Simulation summary

atomic I adsorbed on Si-terminated TaSi2(10-12) precovered with 15.7 Si per nm², 1.53 nm² cell by RPBE//rev-vdW-DF2 (remark: the same calculation in rev-vdW-DF2 missed its lab check on clean surfaces; the surface itself rearranges; the layer rearranges into a lower form than its reference; the layer is metastable) → ΔE_ads (negative for stable adsorption) -2.06 eV, ΔΔE_ads vs. clean surface (positive = weaker binding) -0.03 eV
Ta(NtBu)(NEt2)3 adsorbed on Si(100)-(2×1), with one NH2 and one H on each dimer, and every NH2 on the same side of the row, 0.42 intact molecules per nm² by r2SCAN+rVV10 (remark: not checked against measurements) → binding energy to the surface (negative if bound) -0.87 eV
HCOOH adsorbed on Mo(110) precovered with 4.5 N(CH3)2 per nm², 1.12 nm² cell by optB88-vdW//rev-vdW-DF2 (remark: the same calculation in rev-vdW-DF2 missed its lab check on clean surfaces; the layer rearranges into a higher form than its reference, and a lower one may exist) → ΔE_ads (negative for stable adsorption) -1.07 eV, ΔΔE_ads vs. clean surface (positive = weaker binding) 0.65 eV
Rh(acac)(cod) adsorbed on Rh(211) precovered with 7.9 NH per nm², 1.78 nm² cell, acac: acetylacetonate, cod: 1,5-cyclooctadiene by r2SCAN+rVV10//rev-vdW-DF2 (remark: the same calculation in rev-vdW-DF2 missed its lab check on clean surfaces; the slab's lower magnetic state isn't used) → ΔE_ads (negative for stable adsorption) -1.63 eV
SiH3(NMe2) adsorbed on graphite(0001), 0.77 intact molecules per nm² by RPBE-D3//r2SCAN+rVV10 (remark: not checked against measurements) → binding energy to the surface (negative if bound) -0.46 eV
AlH3(N(CH3)3) adsorbed on Al-terminated Al3Ta(110) precovered with 8.6 CH3O per nm², 1.4 nm² cell by optB88-vdW//rev-vdW-DF2 (remark: the same calculation in rev-vdW-DF2 missed its lab check on clean surfaces; an adsorbed state may be short-lived; it may split as it lands; the layer has a lower arrangement that the search missed) → ΔE_ads (negative for stable adsorption) -0.48 eV
GaEt3 adsorbed on bare rutile SnO2(110), 0.78 intact molecules per nm² by r2SCAN+rVV10 (remark: not checked against measurements; partly dissociated, with a bond stretched by over 18%; the gap nearly closes, so it's sensitive to the cell and method; depends on the slab's thickness; at best metastable, as a reacted form is lower in r2SCAN+rVV10) → binding energy to the surface (negative if bound) -1.81 eV
AlI3 adsorbed on Al/Ir-terminated IrAl(110) precovered with 15.6 Ir per nm², 1.02 nm² cell by optB88-vdW//rev-vdW-DF2 (remark: the same calculation in rev-vdW-DF2 missed its lab check on clean surfaces; a bond is so stretched that an adsorbate may be little more than its pieces; an adsorbed state may be short-lived; it may split as it lands) → ΔE_ads (negative for stable adsorption) -3.65 eV
Ru(acac)2(CO)2 adsorbed on Ru(10-11), acac: acetylacetonate by r2SCAN+rVV10//rev-vdW-DF2 (remark: the same calculation in rev-vdW-DF2 missed its lab check) → ΔE_ads (negative for stable adsorption) -5.49 eV, ΔEf [Ru(s), CH4(g), H2O(g), H2(g) reference] 10.71 eV
Al(C2H5)2Br on aluminum-terminated D0₂₃-structured ZrAl3(110) by RPBE//rev-vdW-DF2 (remark: the same calculation in rev-vdW-DF2 missed its lab check; some starts fell apart, so it may be short-lived) → ΔE_ads (negative for stable adsorption) -0.53 eV, ΔEf [Al(s), HBr(g), CH4(g), H2(g) reference] 1.60 eV
AsH3 on hydroxylated w-ZnO(0001) with 5.6 bridge-bonded OH per nm², 0.92 intact molecules per nm² by RPBE-D3//r2SCAN+rVV10 (remark: not checked against measurements; the slab has an unscreened polarization field) → binding energy to the surface (negative if bound) -0.43 eV
RuF3 adsorbed on Al/Ru-terminated RuAl(110) by RPBE//rev-vdW-DF2 (remark: the same calculation in rev-vdW-DF2 missed its lab check) → ΔE_ads (negative for stable adsorption) -4.05 eV, reaction energy of formation from solid ruthenium, gaseous HF and gaseous H2 -0.28 eV
MoO2Cl2 on H-covered GaN(0001) where H occupies 3/4 of the top-layer Ga atoms, 0.95 intact molecules per nm² by ωB97M-V//r2SCAN+rVV10 (remark: not checked against measurements; the slab has an unscreened polarization field; at best metastable, as a reacted form is lower in r2SCAN+rVV10; a bond of the surface opens) → binding energy to the surface (negative if bound) -1.61 eV
CH3I/Pt(111) adsorption system by RPBE//rev-vdW-DF2 (remark: the same calculation in rev-vdW-DF2 missed its lab check) → ΔE_ads (negative for stable adsorption) -0.26 eV, formation energy relative to CH4(g), HI(g) and H2(g) 0.48 eV
Zr(NMe2)4 adsorbed on bare In0.5Ga0.5As(110), 0.51 intact molecules per nm² by rev-vdW-DF2//r2SCAN+rVV10 (remark: the same calculation in r2SCAN+rVV10 missed its lab check; the alloy is an ordered stand-in) → binding energy to the surface (negative if bound) -1.61 eV
acetylacetone (enol) adsorbed on bare Ge(111), with adatoms and rest atoms (2×2), 0.60 intact molecules per nm² by r2SCAN+rVV10 (remark: this method missed its lab check) → binding energy to the surface (negative if bound) -0.70 eV
adsorbed BCl3 on β-Si3N4(0001) with surface Si–H and NH densities of 6.0 and 6.0 nm⁻², 0.67 intact molecules per nm² by RPBE-D3//r2SCAN+rVV10 (remark: not checked against measurements) → binding energy to the surface (negative if bound) -0.48 eV
atomic N adsorbed on the clean GaSb(110) surface, 0.63 adsorbates per nm² by rev-vdW-DF2//r2SCAN+rVV10 (remark: the same calculation in r2SCAN+rVV10 missed its lab check; a bond of the surface opens) → binding energy to the surface (negative if bound) -3.71 eV, adsorption energy relative to ½ N2 1.45 eV
MoO2Cl2 adsorbed on AlN(0001) with OH on 3/4 of the top Al atoms and H2O on the remaining 1/4, 1.00 intact molecules per nm² by ωB97M-V//r2SCAN+rVV10 (remark: not checked against measurements; the slab has an unscreened polarization field; the surface is metastable, as it has a lower form) → binding energy to the surface (negative if bound) -0.78 eV
CH3NCH2 adsorbed on the Al/Cu-terminated (101) surface of θ-CuAl2 by r2SCAN+rVV10//rev-vdW-DF2 (remark: the same calculation in rev-vdW-DF2 missed its lab check) → ΔE_ads (negative for stable adsorption) -1.78 eV, formation energy relative to CH4(g), NH3(g) and H2(g) 1.71 eV
AlI3 on the Al-terminated (110) surface of Al3Ti precovered with 10.0 Cl/nm², slab cell with a surface area of 1.4 nm² by r2SCAN+rVV10//rev-vdW-DF2 (remark: the same calculation in rev-vdW-DF2 missed its lab check on clean surfaces; the surface itself rearranges; the layer has a lower arrangement that the search missed; may include a further rebuilding of the surface) → ΔE_ads (negative for stable adsorption) -0.96 eV
MeCp-precovered Ir(111) (1.9 ligands/nm²) with adsorbed HCOOH, slab cell with a surface area of 1.61 nm² by RPBE//rev-vdW-DF2 (remark: the same calculation in rev-vdW-DF2 missed its lab check on clean surfaces) → ΔE_ads (negative for stable adsorption) 0.29 eV
SiCl3CH3 adsorbed on Mo/Si-terminated tetragonal MoSi2(110) by optB88-vdW//rev-vdW-DF2 (remark: the same calculation in rev-vdW-DF2 missed its lab check) → ΔE_ads (negative for stable adsorption) -1.73 eV, formation energy referenced to gas-phase CH4, SiH4, HCl and H2 -4.19 eV
adsorbed NiCl2 on NiSi(111) (mixed Ni/Si termination, Cl precoverage 6.9 nm⁻²), slab cell with a surface area of 1.16 nm² by optB88-vdW//rev-vdW-DF2 (remark: the same calculation in rev-vdW-DF2 missed its lab check on clean surfaces; the layer rearranges into a higher form than its reference, and a lower one may exist) → ΔE_ads (negative for stable adsorption) -2.38 eV